Calculated properties

1. an N dangling bond (backed by two Si and one Ga) with added H near the interface of Si3N4 on the polar faces of GaN, 1.3 Å into the amorphous Si3N4 from interface 1, the Ga face, (0001), of GaN against Si3N4: hybrid DFT (HSE06) (remark: one site in one model; a lower structure may be missing; not checked against measurements) reaction energy ΔE of passivation by atom exchange with H<sub>2</sub> molecules, for a Fermi level in the middle of the GaN band gap (ΔE < 0 if exothermic) -1.69 eV
2. V_Ga-H complex near the interface of Al<sub>2</sub>SiO<sub>5</sub> on GaN(0001), distance from interface 1 3.5 Å, within GaN, (0001) Ga-face in contact with Al<sub>2</sub>SiO<sub>5</sub>: hybrid DFT (HSE06) (remark: one site in one model; the defect moves or rebonds away from this site; includes a wider rearrangement of the stack; an unsure charge correction; not checked against measurements) reaction energy ΔE of passivation by atom exchange with H<sub>2</sub> molecules, for a Fermi level in the middle of the GaN band gap (ΔE < 0 if exothermic) -1.66 eV
3. S on Si's site with added H near the interface of pseudomorphic Si0.75Ge0.25 on Si(001), 3.4 Å into the Si from interface 1: hybrid DFT (HSE06) (remark: one site in one model; not checked against measurements) reaction energy ΔE of passivation by atom exchange with H<sub>2</sub> molecules, for a Fermi level in the middle of the Si<sub>0.75</sub>Ge<sub>0.25</sub> band gap (ΔE < 0 if exothermic) -0.28 eV
4. V_O + 2H defect close to the orthorhombic Hf<sub>0.5</sub>Zr<sub>0.5</sub>O<sub>2</sub>(100)/amorphous SiO<sub>2</sub> interface, 3.0 Å deep in the o-phase Hf<sub>0.5</sub>Zr<sub>0.5</sub>O<sub>2</sub>, relative to interface 1: hybrid DFT (HSE06) (remark: one site in one model; a nearby site is lower; a lower state of another sort isn't counted; the passivant doesn't stay bonded at the defect; its depth differs with its charge; not checked against measurements) reaction energy for defect passivation by H<sub>2</sub> molecules (negative for exothermic), Fermi level at gap centre of orthorhombic-phase Hf<sub>0.5</sub>Zr<sub>0.5</sub>O<sub>2</sub> -0.02 eV
5. near-interface V_Si decorated with H at the HfO<sub>2</sub>–Si(001) interface, d = 3.1 Å into Si, interface 1: upper Si(001)/HfO<sub>2</sub>: HISS (remark: one site in one model; includes a wider rearrangement of the stack; its rebonding leaves an atom further out short of a bond; the passivant doesn't stay bonded at the defect; its depth differs with its charge; not checked against measurements) energy of passivation with H<sub>2</sub> molecules as the source or sink of atoms (E<sub>F</sub> midway between the Si VBM and CBM, negative if exothermic) -0.66 eV
6. N on Ge's site with added H near the interface of pseudomorphic Si0.5Ge0.5 on Si(001), at a depth of 3.1 Å in the Si<sub>0.5</sub>Ge<sub>0.5</sub> from interface 1: hybrid DFT (HSE06) (remark: one site in one model; the passivant doesn't stay bonded at the defect; not checked against measurements) reaction energy ΔE of passivation by atom exchange with H<sub>2</sub> molecules, for a Fermi level in the middle of the Si<sub>0.5</sub>Ge<sub>0.5</sub> band gap (ΔE < 0 if exothermic) -0.30 eV
7. Al on Si's site with added H near the interface of nitrided SiO2 on the polar faces of 4H-SiC, 0.5 Å into 4H-SiC from interface 1, Si face (0001) of 4H-SiC against nitrided SiO<sub>2</sub>: HISS (remark: one site in one model; its depth differs with its charge; not checked against measurements) passivation energy E<sub>pass</sub> vs. H<sub>2</sub> molecules at E<sub>F</sub> = E<sub>v</sub> + E<sub>g</sub>/2 of 4H-SiC (exothermic if negative) -0.96 eV
8. N on O's site with added H near the interface of amorphous SiO2 on amorphous InGaZnO4 (model 2), 1.5 Å into the amorphous InGaZnO4 from interface 1: hybrid DFT (HSE06) (remark: one site in one model; includes a wider rearrangement of the stack; a lower state of another sort isn't counted; an unsure charge correction; the passivant doesn't stay bonded at the defect; a nearby site is lower; its depth differs with its charge; not checked against measurements) energy of reaction for passivation, atoms referenced to H<sub>2</sub> molecules, Fermi energy at midgap of a-InGaZnO<sub>4</sub> (negative = exothermic) -1.46 eV
9. Ga vacancy with added H near the interface of SiO<sub>2</sub> on the polar faces of GaN, distance from interface 1 3.3 Å, within GaN, (0001) Ga-face in contact with SiO<sub>2</sub>: HISS (remark: one site in one model; not checked against measurements) reaction energy ΔE of passivation by atom exchange with H<sub>2</sub> molecules, for a Fermi level in the middle of the GaN band gap (ΔE < 0 if exothermic) -2.70 eV
10. SiO<sub>2</sub>/Si<sub>0.5</sub>Ge<sub>0.5</sub>(001) interface with the Si<sub>0.5</sub>Ge<sub>0.5</sub> strained to Si, Si dangling bond (backed by two Si and one Ge, a model of the Pb1 centre) with added H near the interface, at a depth of 1.0 Å in the Si<sub>0.5</sub>Ge<sub>0.5</sub> from interface 1: HISS (remark: one site in one model; a lower structure may be missing; the same calculation in HSE06 missed its lab check) reaction energy ΔE of passivation by atom exchange with H<sub>2</sub> molecules, for a Fermi level in the middle of the Si<sub>0.5</sub>Ge<sub>0.5</sub> band gap (ΔE < 0 if exothermic) -1.13 eV
11. V_In with 2 added H near the a-HfO<sub>2</sub>/a-In<sub>2</sub>O<sub>3</sub> interface, in the amorphous In<sub>2</sub>O<sub>3</sub>, 0.8 Å away from interface 1: HISS (remark: one site in one model; includes a wider rearrangement of the stack; not checked against measurements) energy of reaction for passivation, atoms referenced to H<sub>2</sub> molecules, Fermi energy at midgap of a-In<sub>2</sub>O<sub>3</sub> (negative = exothermic) -4.64 eV
12. V_In + 2H near the interface of a-Al<sub>2</sub>O<sub>3</sub> on bixbyite In<sub>2</sub>O<sub>3</sub>(001), 3.7 Å from interface 1, on the bixbyite In<sub>2</sub>O<sub>3</sub> side: hybrid DFT (HSE06) (remark: one site in one model; not checked against measurements) energy change on passivation, with atoms drawn from or returned to molecular H<sub>2</sub> and the Fermi energy at the bandgap center of bixbyite-phase In<sub>2</sub>O<sub>3</sub> (negative if energy is released) -5.29 eV